First-principles data

monoclinic HfO2 (P21/c), Nb on Hf's site next to Sc on Hf's site, charge -1, spin 1/2, about C1 symmetry, nucleus: Nb with 7 O at 1.96 to 2.28 Å, part of the defect and with the most spin / r2SCAN on HSE06 geometries (remark: transition-metal guests' couplings missed their lab check; the orbital term is left out, and may be large; in a test radical the isotropic part was over 25% off the all-electron value) / dipolar ⁹³Nb hyperfine coupling T (A∥ = A_iso + 2T): 103 MHz